* InGaZnO4 with an amorphous structure, Ga atom (bonded to 4 O; 3.14 Å from the defect) at an O vacancy (charge +2; the missing O was bonded to 3 In and 1 Zn; nearest metals Zn at 1.7 Å, In at 2.2 Å, In at 2.3 Å, Ga at 3.1 Å and Ga at 3.3 Å): HSE06 on r²SCAN geometries (remark: such values missed their lab check; a learned potential made the glass; includes a lasting rearrangement of the glass) C_Q(⁷¹Ga) 11.1 MHz
* amorphous Ga2O3, Ga atom (bonded to 4 O; 3.89 Å from the defect) at an O vacancy holding one H (charge +1; as H on metal; the missing O was bonded to 3 Ga; nearest metals Ga at 1.9 Å, Ga at 2.2 Å, Ga at 2.3 Å, Ga at 3.3 Å and Ga at 3.7 Å): HSE06 on r²SCAN geometries (remark: such values missed their lab check; a learned potential made the glass) C_Q(⁷¹Ga) 25.8 MHz
* amorphous In-Ga-O with In:Ga = 3:1, Ga atom (bonded to 5 O at 1.82 to 2.06 Å), defect-free, melt-quenched sample 2: DFT (r2SCAN) (remark: such values missed their lab check; a learned potential made the glass) C_Q(⁷¹Ga) -17.5 MHz, quadrupolar asymmetry 0.50